First-principles data

formula	space group	method	gap slope with pressure [meV/GPa]	calculated gap slope with log volume [eV]	hydrostatic bulk modulus [GPa]
LaB3O6	C2/c	r2SCAN meta-GGA	63.6	-7.55	119